DFT results

formula; system; method; remark; result
the reaction SiCl4* → SiCl3* + Cl* on Si-terminated NbSi2(10-12) precovered with 3.3 N(CH3)2 per nm²; 1.53 nm² cell; optB88-vdW//rev-vdW-DF2; "the same calculation in rev-vdW-DF2 missed its lab check on clean surfaces' barriers; the search may have missed a lower arrangement of the layer"; "activation energy (Ea) relative to the adsorbed reactant state 0.90 eV; apparent activation barrier, referenced to the gas-phase reactant 0.27 eV; TS energy shift, covered minus clean surface, gas-referenced 0.29 eV"
reaction Ni(acac)2* → Ni(acac)* + acac* on Al/Ni-terminated NiAl(110) precovered with 4.9 C2H5 per nm²; 1.64 nm² cell, acac: acetylacetonate; RPBE//rev-vdW-DF2; "the layer rearranges into a higher form than its reference, and a lower one may exist; getting through the layer probably has a higher barrier; DFT didn't follow the whole path; the reactant is unbound in this method, so this means little"; activation energy (Ea) relative to the adsorbed reactant state 2.53 eV
the reaction IrO(cod)* → IrO* + cod* on Ir(100); cod: 1,5-cyclooctadiene; r2SCAN+rVV10//rev-vdW-DF2; "the same calculation in rev-vdW-DF2 missed its lab check; further bonds break past the saddle"; activation energy (Ea) relative to the adsorbed reactant state 2.55 eV
reaction Al(N(CH3)2)2I* → Al(N(CH3)2)I* + N(CH3)2* on Al-terminated D023-ZrAl3(110); -; rev-vdW-DF2; this method missed its lab check; "activation energy (Ea) relative to the adsorbed reactant state 0.65 eV; apparent activation barrier, referenced to the gas-phase reactant -2.45 eV"